DFT results

Within r2SCAN+rVV10, FeSi4P4 (P1) is found to have a shear modulus of 101 GPa and a Young's modulus of 238 GPa.
Within r2SCAN+rVV10, CaBi (P63/mmc) is found to have a shear modulus of 19 GPa and a Young's modulus of 49 GPa.